First-principles data

1. (010) strontium magnesium fluoride surface in Cmcm, terminated by 2 F, with Sr beneath, from the bulk band edges: r²SCAN EA 1.89 eV
2. (101) La<sub>2</sub>NiO<sub>4</sub> surface in I4/mmm, NiO-terminated, with O beneath, from the bulk band edges: HSE06 EA 2.41 eV
3. (101) Ba<sub>3</sub>Al<sub>2</sub>P<sub>4</sub> surface in Pnma, terminated by 2 Ba, with Ba beneath, from the bulk band edges: r2SCAN+rVV10 EA 1.36 eV
4. MnP4 in Cc, (110) surface, ending in P over P and MnP, from the bulk band edges: r²SCAN EA 4.34 eV
5. (001) AgCoPO<sub>4</sub> surface in P-1, O-terminated, with P beneath, from the bulk band edges: HSE06 EA 3.82 eV
6. (101) L-antimony(III) oxyfluoride surface, F-terminated, with Sb beneath, from the bulk band edges: HSE06 EA 1.83 eV
7. (111) spinel magnesium scandium sulfide surface, terminated by a half layer of Sc, with Mg beneath, from the bulk band edges: HSE06 EA 3.27 eV
8. (001) VS<sub>3</sub> surface in P2<sub>1</sub>/m, terminated by 2 S, with V beneath, from the bulk band edges: HSE06 EA 4.32 eV